Calculated properties

optB88-vdW//rev-vdW-DF2 predicts that dissociation of adsorbed NiCl$_{2}$ into adsorbed NiCl and adsorbed Cl on Ni-terminated δ-Ni$_{2}$Si(100), axes ordered b < a < c, at a N(CH$_{3}$)$_{2}$ precoverage of 3.8 nm⁻² (A = 1.05 nm²) (remark: this method puts whole depositions too far uphill; the surface itself rearranges; the layer rearranges into a higher form than its reference, and a lower one may exist) has a ΔE$_{rxn}$ (species adsorbed separately) of -0.24 eV.
HSE06 gives $\mathrm{Ni_{i}}$ migration in zircon (ZrSiO$_{4}$) (path: the lowest for long-range travel along one line, charge +2) (remark: not checked against measurements) a migration energy ΔE$_{m}$ of 0.74 eV and a migration volume ΔV$_{m}$ = ∂E$_{m}$/∂P of 2.6 Å³.
RPBE//rev-vdW-DF2 gives the reaction HfCp2(NH)Cl* → HfCp2(NH)* + Cl* on Hf/N-terminated HfN(100) (remark: this method puts whole depositions too far uphill; an adsorbate's ring lies on the surface, and has nearly left its metal) a ΔE$_{rxn}$ (species adsorbed separately) of -0.46 eV.
r2SCAN+rVV10 predicts that an unsupported (001) nanosheet comprising 6 cationic layers of orthorhombic Pca21-ZrO$_{2}$ (c as the polar axis, per 1×2 cell of area 53 Å²: 2 Nd replacing Zr in the innermost layers, 1 O missing, negative surface decorated with 2 H⁺ and positive surface with as many OH⁻) (remark: not checked against measurements; includes a rearrangement of a face; sensitive to the arrangement of H; its sign can depend on which middle layer the dopants took) has an E$_{vac}$ offset change vs. undoped film (P+ face minus P− face) of -1.43 eV.
r²SCAN predicts that Ag at the Mo position in Mo$_{3}$Al (space group Pm$\bar{3}$n, #223) (chemical-potential range limited by precipitation of the pure elements or by vacancies forming spontaneously, without other compounds as competing phases) (remark: not checked against measurements) has a solution energy of Ag under Mo-rich conditions, relative to bulk Ag of 2.54 eV and a solution energy of Ag under Al-rich conditions, relative to bulk Ag of 2.20 eV.
RPBE//rev-vdW-DF2 predicts that adsorbed OH on Al/Cu-terminated θ-CuAl$_{2}$(101) (A = 1.41 nm²) (remark: not checked against measurements; the surface itself rearranges; at best metastable in rev-vdW-DF2; may be far too high, as forms that rebuild the surface were set aside) has a mean formation energy per adsorbate at 12.1 per nm², against H$_{2}$O(g) and H$_{2}$(g) of -0.81 eV.
HSE06+D3(BJ) predicts that interstitial H near the interface of amorphous HfO2 on monolayer MoS2 (0.5 Å into the amorphous HfO2 from interface 2, bonded to 1 O at charge +1, bonded to 1 Hf at charge -1) (remark: one site in one model) has a net spin moment of the cell at charge +1 of 0.00 μB, a H–O bond length, the shortest bond of the H atom, in charge state +1 of 0.961 Å and an IAO charge of the H atom, charge state +1 of 0.36 e.
HSE06 gives N substituting for O near the a-SiO$_{2}$/a-InGaZnO$_{4}$ interface (d = 1.3 Å from interface 1 into a-InGaZnO$_{4}$, first shell 1 Ga / 2 In) (remark: one site in one model) a net spin moment of the cell at charge +4 of 1 μB, a N–O bond length, the shortest bond of the N atom, in charge state +4 of 1.146 Å, an IAO charge of the N atom, charge state +4 of 0.15 e and a Hirshfeld spin on the main spin-bearing atom, N, q = +4 of 0.61 μB.
HSE06 predicts that interstitial Cr in cubic gallium monophosphide (at the energy minimum of the migration path) (remark: not checked against measurements) has a one third of the trace of the isotropic elastic dipole tensor, Tr(P)/3, in the +1 charge state with the Fermi energy at the valence-band edge (positive if the defect expands the lattice) of 7.0 eV.
harmonic transition-state theory on r2SCAN+rVV10//rev-vdW-DF2 gives Ni(CH$_{2}$CHCH$_{2}$)$_{2}$* dissociation to Ni(CH$_{2}$CHCH$_{2}$)(CH$_{2}$CHCH)* and H* on the Al/Ni-terminated NiAl(110) surface at a preadsorbed C$_{2}$H$_{5}$ coverage of 5.3 nm⁻² (A = 0.94 nm²) (remark: the same calculation in rev-vdW-DF2 missed its lab check on clean surfaces' barriers; the layer has a lower arrangement that the search missed; the layer rearranges into a higher form than its reference, and a lower one may exist; may be too fast, as any rise to the separated fragments isn't counted) a 200 °C forward rate constant, log10(k/s⁻¹) of -2.7, a 300 °C forward rate constant, log10(k/s⁻¹) of -0.3, a 400 °C forward rate constant, log10(k/s⁻¹) of 1.5 and a log10 γ (reaction probability per gas-phase collision with the surface, no blocking by the layer, 300 °C) of -11.6.
PBEsol on r2SCAN geometries predicts that vacancy-mediated Cd diffusion in titanium(III) nitride (space group Fm$\bar{3}$m, #225) (substitutional on the N site, paired with a N vacancy, chemical potentials limited by the elemental phases or spontaneous vacancy formation, competing compounds neglected) (remark: the same calculation in r2SCAN missed its lab check; diffusion in real samples may be far faster) has an E$_{a}$ for diffusion, equilibrium c$_{v}$, Ti-rich of 3.20 eV and an E$_{a}$ for diffusion, equilibrium c$_{v}$, N-rich of 5.74 eV.
r2SCAN+rVV10//rev-vdW-DF2 gives the reaction Co(iPr-amd)2* → Co(CH3CH(CH3)NC(CH2)NCH(CH3)CH3)(iPr-amd)* + H* on Si-terminated CoSi2(111) precovered with 6.1 H per nm² (1.49 nm² cell, iPr-amd: N,N'-diisopropylacetamidinate) (remark: the same calculation in rev-vdW-DF2 missed its lab check on clean surfaces' barriers; may be bound too weakly, as this method favours another spin) an activation barrier relative to the adsorbed reactant of 0.90 eV.
collision-limit rate theory on PBE0-D3(BJ)//ωB97X-D3(BJ) predicts that the homogeneous gas reaction in which HfH(CH$_{3}$O)$_{3}$ and BH$_{3}$ swap ligands to yield HfH$_{2}$(CH$_{3}$O)$_{2}$ and BH$_{2}$OCH$_{3}$ (remark: not checked against measurements; no saddle was found, and the real rate may be far lower; the pair may be trapped as a complex) has an upper-bound log₁₀[k$_{∞}$(100 °C)/(cm³ molec⁻¹ s⁻¹)] of -11.6, an upper-bound log₁₀[k$_{∞}$(200 °C)/(cm³ molec⁻¹ s⁻¹)] of -10.7, an upper-bound log₁₀[k$_{∞}$(300 °C)/(cm³ molec⁻¹ s⁻¹)] of -10.1 and an upper-bound log₁₀[k$_{∞}$(400 °C)/(cm³ molec⁻¹ s⁻¹)] of -9.7.
ωB97M-V/SMD//B3LYP-D4 predicts that the aqueous cleavage of the Si-Si bond of Si(SiH3)2(OH)-SiH3 (a cluster model of silicon) by OH⁻ (2 further explicit waters, etchant at 1 mol/L, associative path) (remark: this method missed its lab check) has a Gibbs free energy of association of the separated reactants into the reactant complex at 25 °C of -29.5 kJ mol⁻¹, a ΔG$_{TS1}$ referenced to the separate reactants (Si–O bond making and H transfer, T = 25 °C) of 25.0 kJ mol⁻¹, a relative Gibbs energy of intermediate 1 (adduct, 25 °C, separated reactants = 0) of 1.6 kJ mol⁻¹, a ΔG$_{TS2}$ (Si-Si breaking, T = 25 °C, relative to the free reactants) of 15.2 kJ mol⁻¹, a Gibbs energy of the 2nd intermediate with respect to the infinitely separated reactants at 25 °C (bond ruptured, new group attached to the centre) of -9.6 kJ mol⁻¹ and a ΔG(separated reactants → H-transfer TS3) at 25 °C of -5.9 kJ mol⁻¹.
LAK on r2SCAN geometries predicts that a Ga atom (bonded to 4 O; 3.89 Å from the defect) at an O vacancy (charge 0; the missing O was bonded to 1 In and 2 Ga; nearest metals Ga at 1.4 Å, In at 1.7 Å, Ga at 2.6 Å, Ga at 3.5 Å and Ga at 3.5 Å) in amorphous indium gallium oxide with an atomic In:Ga ratio of 1:5 (remark: such values missed their lab check; a learned potential made the glass; includes a lasting rearrangement of the glass; the sign means little, as η is near 1) has a ⁷¹Ga NMR quadrupolar coupling parameter C_Q of 14.3 MHz.
rev-vdW-DF2 predicts that Hf(CH$_{3}$)$_{2}$* dissociation to Hf(CH$_{2}$)(CH$_{3}$)* + H* over Si-terminated HfSi(210) (lattice constants b < c < a) (remark: this method puts whole depositions too far uphill) has a ΔE$_{rxn}$ (species adsorbed separately) of 0.41 eV.
PBEsol with spin–orbit coupling + Landauer transport predicts that boron at the (001) twist boundary (Σ5) of fcc iridium (solute in interstitial positions, 1.35 per nm² of boundary area) (remark: the same calculation in r2SCAN missed its lab check on pure metals' clean boundaries; may not be converged) has a solute-induced increase in specific grain boundary resistance of 0.016 fΩ m², an AR of 0.628 fΩ m², a 1 − T̄ (T̄ = mean electron transmission probability) of 54.7 % and a Landauer conductance divided by cross-sectional area of 0.8711 ×10¹⁵ S/m².
r²SCAN gives tetragonal (P42/nmc) Hf0.5Zr0.5O2 with Sc on 9.38% of the cation sites and P on 9.38% of the cation sites (stress-free, one quasi-random Hf13Zr13Sc3P3O64 cell) (remark: the same calculation in r2SCAN+rVV10 missed its lab check; the tetragonal cell is distorted, and is tetragonal only on average; the cell is held, and may deform if free) a mean static dielectric constant at fixed strain of 32.8, a smallest principal component of the clamped static dielectric tensor of 23.0, an intermediate principal clamped static permittivity ε^S of 32.0 and a largest principal static ε$_{r}$ at constant strain of 43.5.
ωB97M-V/C-PCM//B3LYP-D4 predicts that the silicon nitride wet-etch step in which two HF molecules cleave the Si-N bond of the model cluster Si(NH$_{2}$)(OH)$_{2}$-NHSiH$_{3}$ in water (3 extra explicit H2O, [preassociated etchant] = 1 M, associative mechanism) (remark: this method missed its lab check) has a Gibbs free energy of association of the separated reactants into the reactant complex at 25 °C of -11.0 kJ mol⁻¹, a ΔG$_{TS1}$ referenced to the separate reactants (Si–F bond making and H transfer, T = 25 °C) of 8.7 kJ mol⁻¹, a relative Gibbs energy of intermediate 1 (adduct, 25 °C, separated reactants = 0) of -41.1 kJ mol⁻¹, a free energy of the second transition state (2 hydrogen transfers) with respect to the isolated reactants at 25 °C of -5.0 kJ mol⁻¹, a G$_{rel}$ of intermediate 2 (adduct, 25 °C, reference: reactants at infinite separation) of -45.6 kJ mol⁻¹ and a ΔG$_{PC}$ relative to isolated reactants (T = 25 °C) of -92.6 kJ mol⁻¹.
rev-vdW-DF2 gives SiH$_{2}$Cl$_{2}$* dissociation to SiH$_{2}$Cl* + Cl* on the (10$\bar{1}$2) face of Si-terminated NbSi$_{2}$ carrying 7.8 CH$_{3}$ per nm² (A = 1.53 nm²) (remark: the surface itself rearranges; the layer rearranges into a higher form than its reference, and a lower one may exist; may include a further rebuilding of the surface) a Cl-Si bond length in the transition state (breaking bond) of 2.58 Å, an imaginary frequency of the transition state (magnitude, rigid slab) of 34 cm⁻¹, a transition-state net Bader charge of the adsorbate of -1.00 e and a change in forward activation energy on including zero-point energy of -0.06 eV.
PBEsol (partly with r2SCAN force constants) + T-matrix and Boltzmann transport predicts that interstitial Na in zinc-blende indium monophosphide (space group F$\bar{4}$3m, #216) (charge state +1, free-carrier scattering neglected, defect concentration 1 × 10²⁰ cm⁻³) (remark: the same calculation in r2SCAN missed its lab check on dopants that give free carriers; the defect's scattering is probably a little low) has a κ$_{lat}$(200 K) of 42.1 W/mK, a κ$_{lat}$(400 K) of 21.6 W/mK and a κ$_{lat}$(600 K) of 13.9 W/mK.
HSE06 on r2SCAN+rVV10 geometries predicts that a freestanding (110) film of cubic-phase CeO$_{2}$ (fluorite, space group Fm-3m) with a thickness of 8 cation layers (uncapped, biaxial strain: +2%) (remark: this method missed its lab check; the k-mesh can miss a band edge) has an average bulk-referenced IP of the two surfaces of 6.13 eV.
ωB97M-V//ωB97X-D3(BJ) gives gaseous Cu(acac)(NCMe) (name: (acetonitrile)(acetylacetonato)copper) (remark: not checked against measurements) a vertical electron detachment energy of the rearranged anion of 1.95 eV.
r2SCAN ΔSCF gives the complex formed by an As vacancy defect and Ga on the As site in cubic gallium monoarsenide (charge +1, atom: Ga with 3 As at 2.40 to 2.41 Å, 3.6 Å from the defect) (remark: such values missed their lab check, which had only other elements; one k-point can split like atoms by about 0.3 eV) an E$_{B}$(Ga 2p) − E$_{B}$(Ga 2p, perfect crystal) of 0.53 eV, an initial-state contribution to the Ga 2p core-level shift relative to the perfect crystal of 0.70 eV and a screening contribution to the Ga 2p binding-energy shift with respect to the pristine crystal of -0.17 eV.
HSE06-D3(BJ)//r2SCAN+rVV10 predicts that the reaction Ga* + 3 F* + N2H4(g) → Ga vacancy + GaF3(N2H4)(g) at a top Ga atom (originally bonded to 5 F) on five-coordinate site of GaF$_{3}$(01$\bar{1}$2) (cell area 2.01 nm²) (remark: not checked against measurements) has an overall reaction energy, normalized per atom removed of 2.55 eV.
HSE06 on r2SCAN geometries predicts that a Zn atom (bonded to 5 O; 2.87 Å from the defect) at interstitial H (charge -1; as a hydroxyl; nearest metals Zn at 2.3 Å, Ga at 2.4 Å, Ga at 2.5 Å, Ga at 2.7 Å and Ga at 2.8 Å) in amorphous gallium zinc oxide with an atomic Ga:Zn ratio of 2:1 (remark: such values missed their lab check; a learned potential made the glass; metals trap two of the electrons; includes a lasting rearrangement of the glass) has a nuclear quadrupole coupling constant C_Q of ⁶⁷Zn of 13.3 MHz.
PBEsol at r2SCAN's lattice gives the complex formed by N at the O position and Mg at the Zr position in baddeleyite (zirconium(IV) oxide) (charge +2, at a 3-fold site of O, C1 symmetry, local vibrational mode: the 2nd highest of 2, an asymmetric O-N-O stretch) (remark: its lab check passed, but had no case like this) a harmonic wavenumber ν̃ of 929 cm⁻¹.
PBEsol ΔSCF on r2SCAN+rVV10 geometries gives a C atom (in C6H17HfN2O2; bonded to 3 H and N; one of 2 alike) of the adsorbed product of the step O-Hf(NEtMe)3* + H2O2 → O-Hf(NEtMe)2(OOH)* + HNEtMe (earlier: Hf(NEtMe)4 binds at O-H and loses NEtMe as HNEtMe) on (101) face of alpha-cristobalite SiO$_{2}$ carrying 4.9 hydroxyls per square nanometre as single silanols (areal coverage of 0.61 per square nanometer) (remark: not checked against measurements; the product may have lower forms) a C 1s CLS referenced to C bonded to 3 H and N in free Hf(NMeEt)4, average of 4 like atoms of -0.17 eV.
HSE06 ΔSCF on r2SCAN+rVV10 geometries predicts that a surface O atom (bonded to Si, and to W of the adsorbate; 1.1 Å below the adsorbate-free surface's top heavy atom) beside intact adsorbed WF6 on a-Si$_{2}$N$_{2}$O with 1.7 NH$_{2}$/nm², 3.4 OH/nm² and 3.4 NH/nm² (areal coverage of 0.85 per square nanometer) (remark: its lab check passed, but had no case like this; one small patch, and a learned potential made the glass; the surface is metastable, as it has a lower form; a bond of the surface opens) has an O 1s BE (vs. E$_{vac}$ of the adsorbate-free surface, one-point calibration to experiment) of 536.65 eV and a ΔBE(O 1s) vs. the substrate peak of 0.33 eV.
r2SCAN+rVV10 gives the reaction B-N + HBr → B-Br + H-N of one molecule with one B-N bond in amorphous SiBCN with 8% H (modelled as Si28B24N54C8H10) (at one 1.43 Å bond picked as typical, with the attacked B bonded to 2 N and 1 C, and the leaving N to 2 B and 1 Si at angles of 107° and 120° to the bond, before the molecule comes) (remark: the glass is a bond-switching model) a Bader charge on the attacked B atom of 2.12 e and an AIM charge on the departing nitrogen atom of -2.24 e.
CCSD(T)//ωB97X-D3(BJ) predicts that the gas-phase dissociative ionization e⁻ + TaEtCl4 → TaCl4 + C2H5⁺ + 2 e⁻ (remark: not checked against measurements) has a thermodynamic threshold energy at 0 K of 10.35 eV.
BEEF-vdW on rescaled rev-vdW-DF2 geometries gives the atomic S adsorbate on the W(110) slab (most favorable site, 1.8 S atoms nm⁻²) (remark: the same calculation in rev-vdW-DF2 missed its lab check on pure metals) a formation energy of adsorbed S from H$_{2}$S(g) with H$_{2}$(g) as by-product (negative means exothermic) of -3.00 eV.